First-principles data

| Formula | Case | Theory | Remark | O 1s binding energy shift in the initial-state approximation, relative to the O mean in the pristine film [eV] | O 1s binding energy shift in the initial-state approximation, relative to the same atom without the defect [eV] |
|---|---|---|---|---|---|
| amorphous gallium zinc oxide with an atomic Ga:Zn ratio of 2:1 | O atom (bonded to 2 Ga and 1 Zn; 2.57 Å from the defect) at an O vacancy holding two H (charge 0; as two H on metals; the missing O was bonded to 2 Ga and 1 Zn; nearest metals Ga at 1.7 Å, Zn at 1.8 Å, Ga at 2.1 Å, Ga at 3.0 Å and Ga at 3.3 Å) | r²SCAN | not checked against measurements; a learned potential made the glass; with the core hole its sign may differ | -0.19 | 0.03 |